formula & space group & case & method & result & expt. \\
\hline
V2Y2O7 & Fd-3m & - & r2SCAN meta-GGA & crystallographic density Dx 5.21 g/cc; decomposition energy (negative if stable) 49 meV/atom; E_coh 6.65 eV per atom; DOS at the Fermi level 0.09 per eV per atom & - \\
CdCaSeS & P3m1 & - & HSE06 hybrid DFT & calculated E_gap 1.70 eV & - \\
ZrHf2Sb & Cmcm & - & the bands' velocities (r2SCAN, with PBEsol's spin-orbit correction) & ωp (r2SCAN + SOC correction, if any) 3.55 eV & - \\
CrAsO4 & Pnma & - & r2SCAN meta-GGA & calculated E_gap 2.39 eV & - \\
Mg2SeS & Pna21 & (100)-oriented surface & r2SCAN meta-GGA & specific surface energy 0.56 J/m2 & - \\
Ni4B2S6O25 & P-3 & - & r2SCAN+U & Λ50 (r2SCAN+U phonon BTE, 300 K) 49.3 nm; four-phonon scattering fraction for heat-carrying modes at 300 K from the Boltzmann transport equation with r2SCAN+U 16.9 % & - \\
TaPaO5 & C2/c & - & r2SCAN meta-GGA & cell volume per atom 14.2 A^3/atom & - \\
CuPt-ordered InGaAs2 & R3m & - & HSEsol & calculated direct gap Eg^dir 0.49 eV; calculated band gap including spin-orbit coupling 0.36 eV; crystallographic density Dx 5.56 g/cc; decomposition energy (negative if stable) 32 meV/atom & Ga0.5In0.5As (alloy, F-43m): band gap = 0.75 eV, band gap = 0.72 eV (polycrystal, 300 K, direct, n = 5e16 to 2.5e18 cm-3, photoconductivity) \\
Mo6CsSe7 & R-3 & (21-31)-oriented surface & r2SCAN meta-GGA & vacuum work function 4.84 eV & - \\
ScAlB2O6 & R-3 & - & r2SCAN meta-GGA & LTC in the direction of easiest heat flow at 300 K from the phonon Boltzmann equation at the r2SCAN level 22.80 W/mK & - \\
ThCo2Ni3 & Cmmm & (221) surface & r2SCAN meta-GGA & specific surface energy 2.05 J/m2 & - \\
AgRhNd2 & P21/m & (20-1)-oriented surface & r2SCAN meta-GGA & specific surface energy 0.92 J/m2 & - \\